DFT results

According to r²SCAN+rVV10, a shorted capacitor of polar (Pca21) Hf0.5Zr0.5O2 (111) between Ru(0001) electrodes (6 cation planes thick, ordered alloy, hcp Ru strained to fit the film, abrupt single-domain model, polarization counted from cubic fluorite, with Zn in place of all the outermost cations and 1 O removed for each outermost cation at its top interface, polarized away from the top interface, at the interface that the polarization points toward) (remark: not checked against measurements) has an areal density of Hf(film)–Ru(electrode) contacts of 13.3 per nm², a minimum Hf(film)–Ru(electrode) interatomic distance d_min of 3.01 Å and an average Hf(film)–Ru(electrode) bond length of 3.33 Å.